* polar orthorhombic (Pca21) ZrO₂ with C on 6.25% of the cation sites, 0 GPa, one Zr₃₀C₂O₆₄ quasirandom supercell, lowest of the unconstrained ferroelectric switching paths found, 32 formula units: HSE06 on r2SCAN+rVV10 geometries calculated bandgap energy (at the transition state) 4.86 eV
* reaction IrCl(CO)3(g) + 1/6 (CH3)2NNH2(g) → Ir(s) + 1/3 HCN(g) + 3 CO(g) + HCl(g): CCSD(T) with measured sublimation enthalpies enthalpy change of the reaction at 298 K 1.60 eV
* ferroelectric orthorhombic HfO₂, Si_O, substitutional site 4a, first coordination shell 3 × Hf and 1 × O, average site-to-neighbour distance 2.21 Å: DFT (r2SCAN) shortest Si–O bond length, q = +6 1.78 Å, Δr(Si) from the lattice site, q = +6 1.75 Å, shortest Si–O bond length, q = +2 1.74 Å, Δr(Si) from the lattice site, q = +2 1.09 Å, shortest Si–O bond length, q = +1 1.85 Å, Δr(Si) from the lattice site, q = +1 0.99 Å
* gas-phase dissociation Si(CF3)4⁺ → Si(CF3)3⁺ (rearranged) + CF3: ωB97M-V//ωB97X-D3(BJ) (remark: not checked against measurements; the ion is at best metastable) dissociation energy D_0 -1.77 eV
* gas-phase dissociative ionization e⁻ + TiF4(py) → TiF3(py)⁺ + F + 2 e⁻, py: pyridine: B2GP-PLYP-D3(BJ)//ωB97X-D3(BJ) (remark: not checked against measurements) thermodynamic threshold (T = 0 K) 11.89 eV
* SiC [F-43m], interstitial H at the Si core of the Lomer edge dislocation, Burgers vector 1/2⟨110⟩, line along ⟨110⟩, glide plane (001), core structure: 5/7 ring, one defect per 12.3 Å of line: DFT (r2SCAN) (remark: the crystal between the cell's cores is strongly sheared) nearest-neighbor distance of H at the dislocation core, charge state +1 1.12 Å, Löwdin atomic charge of H at the dislocation core (defect charge state +1) 0.13 e, lowest-energy site to core center distance (q = +1) 0.6 Å, excess Voronoi volume, in the undecorated dislocation core, of the lowest-energy site for defect charge +1 15.2 %
* outward diffusion of N at the Al-terminated θ-CuAl2(001) surface, 1.4 N atoms/nm², from its most stable site up to 2.15 Å deep to that on the surface: RPBE on rescaled rev-vdW-DF2 geometries (remark: not checked against measurements) overall activation energy (no ZPE) 0.72 eV
* gas-phase abstraction Ru(PhEt)(chd) + H → Ru(cyclo[C(CH2CH2)CHCHCHCHCH])(chd) + H2, PhEt: ethylbenzene, chd: 1,3-cyclohexadiene: ωB97X-D3(BJ) molar activation entropy from infinitely separated reactants along the doublet reaction path at 1 bar and 298 K -93.3 J/(mol K), ΔE_ZPE (doublet TS minus separated reactants) -6.9 kJ mol⁻¹
* barium-doped HfO₂ in the polar Pca2_1 phase, Ba on 3.12% of cation sites with compensating V_O on 1.56% of O sites, stress-free cell, one SQS of composition Hf₃₁BaO₆₃, uniform +P to -P reversal, polar ↔ spacer layers: r2SCAN+rVV10 (remark: not checked against measurements; another path to the same state is lower) switching barrier Eb 98.1 meV per formula unit
* C₆H₁₄NO₃⁻(aq), singlet, protonated at alcohol O ×2; ligand, in any protonation state: triethanolamine: B3LYP-D4/C-PCM with no outer waters highest harmonic frequency 3074 1/cm
* Cu [Fm3̄m], H adatom on the (111) surface, unreconstructed vicinal (557) surface with A-type steps (close-packed, square microfacet), terrace width 12.4 Å, one H per 7.6 Å of step length, H in the hcp hollow site at the terrace center, bound to 3 terrace Cu atoms: DFT (PBEsol) (remark: not checked against measurements) energy relative to the most stable terrace site 0.03 eV
* GaN, Hf_Ga, charge +1, atom: Ga with 4 N at 1.94 to 1.97 Å, 3.3 Å from the defect: PBEsol ΔSCF on r2SCAN geometries (remark: such values missed their lab check, which had only other elements) Ga 2p binding energy shift with respect to the pristine bulk 0.45 eV
* gaseous Sc(NH2), name: amidoscandium: ωB97M-V//ωB97X-D3(BJ) (remark: not a one-electron transition, so may not be a spectrum's first strong band) cation energy change on optimisation from the neutral molecule's geometry -0.01 eV
* Ti substituting for Si at the asymmetric 82° grain boundary (-1 3 -2)/(-1 0 1) in C54 TiSi2, lowest arrangement found, 2.48 antisite atoms per nm², with a the shortest axis and c the longest: LAK + Landauer transport (remark: the same calculation in r2SCAN missed its lab check on pure metals' clean boundaries) resistance–area product (RA) 1.90 fΩ m², 1 − T̄ for electrons incident from the (1̄ 3 2̄) grain (T̄ = mean transmission probability) 54.4 %, 1 − T̄ for electrons incident from the (1̄ 0 1) grain (T̄ = mean transmission probability) 55.5 %, Landauer conductance per unit area 0.2888 ×10¹⁵ S/m²
* reactant complex of the gas-phase oxidative addition Rh(Me-amd)(CO) + HCl → RhH(Me-amd)Cl(CO), singlet; Me-amd: N,N'-dimethylacetamidinate: ωB97M-V//ωB97X-D3(BJ) (remark: not checked against measurements) enthalpy minus the summed enthalpies of the isolated reactants, all at 298 K -65.3 kJ mol⁻¹
* InP, Cuᵢ, in the q = +1 charge state: hybrid DFT (HSE06) (remark: rough, as it relaxed to another structure than r2SCAN's; that move may be an artifact of one k-point) minimum principal value of the onsite force-constant tensor Φii of the copper atom 1.1 eV/Å², intermediate principal value of the onsite force-constant tensor Φii of the copper atom 1.1 eV/Å², on-site force constant of Cu along the stiffest direction 1.2 eV/Å²
* Si-terminated fluorite CoSi2(111) roughened by 0.75 monolayer of its own atoms on random lattice sites, averaged over 2 configurations, as-cleaved spacing of 0.77 Å between the top layer and the next (Co) layer, 147 Å² surface cell: LAK + Boltzmann transport (remark: the same calculation in r2SCAN missed its lab check on pure metals) drift-momentum loss fraction 1 − p on electron scattering (specular = 0) 0.772, one surface's contribution to (ρ − ρ0)d in a thick film 14.71 μΩ cm nm
* low-density a-InGaZnO₄ model with ρ = 5.53 g·cm⁻³, Ga atom (bonded to 4 O at 1.84 to 1.86 Å), defect-free, melt-quenched sample 8: r2SCAN with semicore states (remark: such values missed their lab check; a learned potential made the glass; the sign means little, as η is near 1) ⁷¹Ga QCC (C_Q) -7.9 MHz
* bare W(110), reaction [C4H4S]* + Mo(CO)6 → [C4H4S]Mo(CO)5* + CO at a full inhibitor layer of thiophene (bound by thiophene → C4H4S*; 2.7 per nm²), 1.48 nm² cell, gas at 10 Pa: transition-state theory on r2SCAN+rVV10 (remark: not checked against measurements; from a constrained structure, not a true saddle; the top may be a constrained point on the way into the layer; with estimated vibrations) Arrhenius activation energy of the reaction from the adsorbed state at 250 °C 0.63 eV, log10 of the attempt frequency for reaction from the adsorbed state in s⁻¹ at 250 °C 10.4, decadic logarithm of the rate coefficient in s⁻¹ for reaction out of the adsorbed state at 250 °C 4.3, log10 γ (γ = reaction probability per collision) at 250 °C -7.3
* wurtzite Al₀.₇₅Sc₀.₂₅N containing 16.7 at.% yttrium relative to total cations, (0001) thin film under -1% biaxial strain, one quasirandom Al₂₈Sc₁₂Y₈N₄₈ supercell: r2SCAN+rVV10 (remark: not checked against measurements) static dielectric constant perpendicular to c at fixed strain 10.22, ε∥(0) for E ∥ c at fixed strain 13.70
* Pt(111), with a quarter layer of O in fcc hollows (2×2), reaction Ru(dmbd)(CO)3 → C9H9O3Ru* + H* (dissociative adsorption; dmbd = 2,3-dimethylbutadiene), 1.07 nm² surface cell: rev-vdW-DF2//r2SCAN+rVV10 (remark: r2SCAN+rVV10 missed its lab check on barriers; a higher saddle may lie on the way; its electronic state is in doubt) activation energy from the adsorbed state 1.33 eV, ΔE‡ measured from the infinitely separated reactants 0.11 eV, ΔE‡_rev 0.26 eV, Ea,overall (largest energy increase from any state to a later one) 1.33 eV
* Al [Fm-3m], interstitial F, most stable site, F next to 4 Al, F taken from HF with release of H2: RPBE on rescaled r2SCAN geometries (remark: not checked against measurements) solution energy without ZPE correction 0.96 eV, E_sol incl. r2SCAN ZPE 0.89 eV
* gaseous AlH3(NH3), name: amminetrihydridoaluminium: ωB97X-D3(BJ) vibrational zero-point energy 1.613 eV, ω_min (harmonic) 129 1/cm, highest harmonic frequency 3611 1/cm
* H-terminated Si(111) with one H per top-layer Si atom, etch step (*Si)SiH(OH)2 → *SiH + Si(OH)2(g) (Si(OH)2 leaving), 1.15 nm² surface cell: r2SCAN+rVV10 (remark: this method missed its lab check on barriers) reaction barrier 2.13 eV, reverse barrier height referenced to the adsorbed products 0.54 eV
* beta-Ga₂O₃ [C2/m], Cr_Ga, 4-coordinate Ga site, mean Ga–O bond length 1.84 Å, spin-only moments 1 μB (charge +2) and 2 μB (charge +1), charge +1 in a higher-lying local minimum: DFT (r2SCAN) (remark: such values missed their lab check) spectral width of the emission at T = 0 K (e⁻ capture, initial q = +2) 0.58 eV
* gaseous MoCl(NH2), name: amidochloromolybdenum: B2GP-PLYP-D3(BJ)//ωB97X-D3(BJ) (remark: not checked against measurements; a ground state's spin is unsure) electron affinity E(optimized neutral) − E(optimized anion) 1.12 eV, vertical detachment energy of the anion 1.59 eV
* amorphous 1:1:2 indium-gallium-zinc oxide, O atom (neighbours Ga at 1.92 Å (which has 6 O), In at 2.01 Å (5 O), In at 2.28 Å (6 O); 2.87 Å from the defect) at an O vacancy holding one H (charge +1; as H on metal; the missing O was bonded to 1 In, 1 Ga and 2 Zn; nearest metals Zn at 1.9 Å, Zn at 1.9 Å, In at 2.3 Å, Ga at 2.9 Å and Ga at 3.6 Å): HSE06 on r2SCAN geometries (remark: such values missed their lab check; a learned potential made the glass) electric quadrupole coupling constant C_Q of the O-17 nucleus -5.32 MHz, electric field gradient asymmetry parameter 0.85
* substitutional O on the N site (O_N) in freestanding monolayer h-BN: rev-vdW-DF2 (remark: the conduction band edge is a weakly bound state; such values missed their lab check) (1+/0) thermodynamic transition level below the conduction band edge 1.25 eV
* gas-phase abstraction Ir(acac)(CO)2 + OH → Ir(CH3C(O)CHC(CH2)O)(CO)2 + H2O, acac: acetylacetonate: transition-state theory with Eckart tunneling on r2SCAN-D4//ωB97X-D3(BJ) (remark: not checked against measurements) decadic logarithm of the reaction rate constant in cm³ per molecule per second at 100 °C in the high-pressure limit -9.6, decadic logarithm of the reaction rate constant in cm³ per molecule per second at 200 °C in the high-pressure limit -10.0, decadic logarithm of the reaction rate constant in cm³ per molecule per second at 300 °C in the high-pressure limit -10.4, decadic logarithm of the reaction rate constant in cm³ per molecule per second at 400 °C in the high-pressure limit -10.7
* solid Y(C12H19N2)(C5H5)2 (C12H19N2 has SMILES CC(C)[N-]C(NC(C)C)=C1C=CC=C1), molecular solid, P21/c, 4 f.u. per primitive cell: r2SCAN-D4//rev-vdW-DF2 (remark: the same calculation in rev-vdW-DF2 missed its lab check on differences between like compounds) electronic energy change on sublimation (no vibrational terms) 131.5 kJ mol⁻¹, subl. enthalpy (298 K, ΔE_static − 2RT approximation) 126.5 kJ mol⁻¹, static sublimation energy (D4 dispersion term only) 81.1 kJ mol⁻¹
* N(Si)2 dangling-bond defect near the interfaces of Si₃N₄ with the polar faces of Al₀.₂₅Ga₀.₇₅N, 3.3 Å into the amorphous Si3N4 from interface 1, the metal face, (0001), of Al0.25Ga0.75N against Si3N4, total charge 0, reaction: N• + H2 → N-H + H: r2SCAN+rVV10 (remark: one path at one site in one model; not checked against measurements) forward activation energy 0.18 eV, energy of the transition state relative to the final state 0.70 eV, reaction energy (negative = exothermic) -0.52 eV
* α-Al₂O₃ [R3̄c], Br_O, net spin moment: 1 μB for charge +2, 0 μB for charge +1, metastable defect configuration for charge +2: DFT (r2SCAN) (remark: one charge is never the lowest (negative U); one charge would lose its carrier to a band; such barriers missed their lab check, and real ones can be far lower) classical thermal barrier for hole capture from the 1D configuration-coordinate model, starting charge state +1 0.39 eV